First-principles data

1. hydroxylated bixbyite In$_{2}$O$_{3}$(111) (3.4 bridging OH nm⁻²), reaction O-H* + Ti(OiPr)4 → O-Ti(OiPr)3* + iPrOH (first ligand exchange), 1.78 nm² cell: RPBE//r2SCAN+rVV10 (remark: not checked against measurements) reactant adsorption energy (negative if bound) 0.81 eV, net reaction energy including product desorption, from separated reactants to separated products 0.50 eV, overall reaction energy at the best site found, separated reactants to separated products 0.15 eV, energy of reaction from isolated reactants to adsorbed products, before any product desorbs 0.30 eV, desorption energy E$_{des}$ (gaseous product) 0.20 eV
2. the reaction AlH2Cl* → AlHCl* + H* on Al-terminated RuAl(100): harmonic transition-state theory on rev-vdW-DF2 (remark: this method missed its lab check on barriers) log10(k$_{1}$/s⁻¹), forward step, T = 200 °C 3.6, log10(k$_{1}$/s⁻¹), forward step, T = 300 °C 5.3, log10(k$_{1}$/s⁻¹), forward step, T = 400 °C 6.5, log10 of the reverse rate constant in s⁻¹ at 300 °C, per site at unit coverages 9.5, log10 of the reactive uptake coefficient per gas-surface collision at T = 300 °C 0.0
3. the third transition state in the aqueous cleavage of the Si-N bond of SiF3-N(SiH3)2 (a cluster model of silicon nitride) by H2F3⁻, 3 further explicit waters, etchant at 1 mol/L, associative path; at this point: 3 H transfers: B3LYP-D4/C-PCM Si–N distance to the leaving group 1.906 angstrom, unsigned wavenumber of the imaginary mode 274 cm⁻¹
4. α-cristobalite SiO2(101) with 4.9 Si-CH3 per nm², O atom (in CO2; bonded to C) of reacted CO2 (turned into C2H3O2 (with CH3 from the slab, on Si)), coverage 0.61 per nm²: r2SCAN ΔSCF on r2SCAN+rVV10 geometries (remark: its lab check passed, but had no case like this; other products may be lower) O 1s core-level binding energy (CLBE, from the surface's pre-adsorption vacuum level, aligned to one measured peak) 537.03 eV, O 1s core-level shift with respect to the substrate line 0.21 eV, initial-state contribution to the substrate-referenced oxygen 1s binding-energy shift 0.04 eV, ΔBE_final(O 1s) vs. substrate peak 0.17 eV
5. gas-phase silylation Co(tmeda)Cl2 + Si2H6 → Co(tmeda)(SiH3)Cl + SiH3Cl, tmeda: tetramethylethylenediamine: r2SCAN-D4//ωB97X-D3(BJ) (remark: not checked against measurements) enthalpy of activation at 298 K relative to the separated reactants on the quartet path 104.7 kJ mol⁻¹
6. CuAl2 in I4/mcm, Mo on Al's site, θ phase structure, 96-site supercell: r²SCAN Mo site moment, m(Mo) 0.00 Bohr magnetons
7. free pair of neutral strontium and rhodium atoms, lowest electronic state found, relative to the separate atoms: scalar-relativistic CCSD(T) (remark: not checked against measurements) interaction energy ΔE$_{int}$ at 1 Å 187.7 eV, interaction energy ΔE$_{int}$ at 1.1 Å 114.5 eV, interaction energy ΔE$_{int}$ at 1.2 Å 70.17 eV, interaction energy ΔE$_{int}$ at 1.3 Å 42.73 eV, interaction energy ΔE$_{int}$ at 1.4 Å 25.43 eV, interaction energy ΔE$_{int}$ at 1.5 Å 14.49 eV
8. wurtzite GaN in P63mc, interstitial Mo: HSE06 closest molybdenum–nitrogen distance, charge state +4 1.74 angstrom, closest molybdenum–nitrogen distance, charge state +3 2.03 angstrom, closest molybdenum–nitrogen distance, charge state +2 2.06 angstrom, closest molybdenum–nitrogen distance, charge state +1 2.23 angstrom
9. gas-phase ion-pair formation e⁻ + CH2tBu → CH3C(CH)(CH3)2⁺ (rearranged) + H⁻ + e⁻, parent molecule: neopentyl radical: ωB97M-V//ωB97X-D3(BJ) (remark: not checked against measurements; unsure, as CCSD(T) disagrees) thermochemical onset at 0 K 8.89 eV
10. the aqueous equilibrium [Si(C2HO4)(OH)3(H2O)] + C2H2O4 ⇌ [Si(C2O4)2(H2O)2] + 2 H2O, ligand, in any protonation state: oxalate: LC-ωPBE-D3(BJ)/SMD//B3LYP-D4 with no outer waters (remark: not checked against measurements, and ωB97M-V/SMD's mean absolute error on binding constants is 8.1 log units) log K at 25 °C 2.4
11. a-GaZnO (Ga:Zn = 1:2), O atom (neighbours Zn at 1.93 Å (which has 3 O), Zn at 2.04 Å (4 O), Zn at 2.07 Å (4 O), Zn at 2.11 Å (4 O); 2.14 Å from the defect) at an O vacancy (charge +1; the missing O was bonded to 4 Zn; nearest metals Zn at 1.8 Å, Zn at 2.2 Å, Zn at 2.2 Å, Zn at 2.5 Å and Zn at 3.3 Å): HSE06 on r2SCAN geometries (remark: a learned potential made the glass; it may ionize in a larger cell; this form is never the stable one in HSE06) local s spin magnetization inside the PAW sphere 0.011 electrons, α minus β p-electron population in the atom's PAW sphere 0.044 electrons
12. amorphous In-Ga oxide (In:Ga = 1:1), Ga atom (bonded to 4 O at 1.83 to 1.86 Å), defect-free, quenched sample 1: LAK on r2SCAN geometries (remark: such values missed their lab check; a learned potential made the glass; the sign means little, as η is near 1) C_Q(⁷¹Ga) 17.4 MHz